Simulation summary

Q: What does r2SCAN+U+rVV10 give for Fe2RhI8 [Cm]?
A: The net magnetic moment μ is 0.00 μB/atom.

Q: What does DFT-r2SCAN give for La10Ge3Te3 [P-62m]?
A: The net magnetic moment μ is 0.20 μB/atom.

Q: What does DFT-r2SCAN give for NbVPt2 [Cmmm]?
A: The net magnetic moment μ is 0.00 μB/atom.

Q: What does r2SCAN+rVV10 give for Cs2NbI4Br2 [I4/mmm]?
A: The net magnetic moment μ is 0.00 μB/atom.

Task: estimate the DFT-r2SCAN result for Li2U2ZrS6 [C2/m].
Answer: net magnetic moment μ 0.55 μB/atom

Q: What does DFT-r2SCAN give for Li4Y3PaSe8 [R-3m]?
A: The net magnetic moment μ is 0.00 μB/atom.

Task: estimate the DFT-r2SCAN result for Li2MnHf2Se6 [C2/m].
Answer: net magnetic moment μ 0.00 μB/atom

Task: estimate the r2SCAN+U result for K3SrCe2O6 [C2/m].
Answer: net magnetic moment μ 0.08 μB/atom